Calculated properties

| crystal | method | remark | minimum energy thermochemically required for the reaction at 0 K [eV] |
|---|---|---|---|
| reaction SiCl2(SH)(g) + e⁻ → SiCl(SH)⁺(g) + Cl(g) + 2e⁻ | ωB97M-V//ωB97X-D3(BJ) | not checked against measurements | 11.80 |
| gas-phase electron-impact dissociative ionization B(OH) + e⁻ → OH⁺ + B + 2e⁻ | r²SCAN-D4//ωB97X-D3(BJ) | not checked against measurements | 19.63 |